Computed values

According to r2SCAN+rVV10, SmOI (space group P4/nmm) has an electron effective mass in the ab plane of 1.5 m0 and an effective electron mass in the c direction of 1.1 m0.

According to DFT-r2SCAN, EuLu2F8 (space group C2/m) has an effective electron mass along c* of 0.56 m0, a m_e*[100] of 0.61 m0 and an electron effective mass along the b axis of 0.62 m0.